Computed values

1. AgAuGa2Se8 (P-1): MACE-MPA-0 (machine-learned potential) bulk elastic modulus 34 GPa
2. Al2GeS (I-42d): PBEsol bulk elastic modulus 66 GPa